DFT results

| formula | method | remark | W_sep [J m-2] |
|---|---|---|---|
| Ca2GeO4 (010) with a WC (11-20) overlayer | r2SCAN+rVV10 | this method failed a lab check: work of separation | 1.69 |